Simulation summary

periclase (magnesium monoxide), lithium-sodium pair (LiMg–NaMg), charge -1, spin 1/2, about Cs symmetry, nucleus: Mg with 6 O at 2.03 to 2.12 Å, 2.11 Å from the atom with the most spin by HSE (remark: HSE06, which gave the structure, may spread the hole too far; the isotropic part lacks core polarization) => ²⁵Mg principal hyperfine coupling constant of smallest magnitude 3.63 MHz, magnesium-25 hyperfine interaction along the principal axis of second-strongest coupling 5.54 MHz, ²⁵Mg principal hyperfine coupling constant of largest magnitude 5.57 MHz